DFT results

1. SrPtGa₃ [I4mm], Ag_Pt, substitution level 1/5: DFT-PBEsol electronic density of states near the Fermi level (within about 0.4 eV) 0.415 states/eV per atom
2. Bi₂PoSe₂ [R3m]: r2SCAN+D3(BJ) formation energy per atom -0.36 eV per atom